At the RPBE level, a single Co adatom on Cu(100) with Mn in a quarter of its top layer (remark: not checked against measurements; the added element's arrangement is assumed) shows a hopping diffusion barrier E_hop along the lowest-barrier direction of 0.619 eV and an exchange diffusion barrier with a surface atom of 0.725 eV.
According to r²SCAN+rVV10, a single Nb adatom on two layers of pseudomorphic Nb on Mo(110) (remark: not checked against measurements; functionals disagree on its spin; the added element's arrangement is assumed) has a hopping diffusion barrier E_hop along the lowest-barrier direction of 0.173 eV.
According to r²SCAN+rVV10, a single Mo adatom on W(110) under 1.5% of biaxial tension (remark: not checked against measurements) has a hopping diffusion barrier E_hop along the lowest-barrier direction of 0.832 eV.
According to DFT (PBEsol), a single Ru adatom on Ru(0001) with a 3:1 Ru:Au mixed surface layer (remark: not checked against measurements; the added element's arrangement is assumed) has a hopping diffusion barrier E_hop along the lowest-barrier direction of 1.675 eV.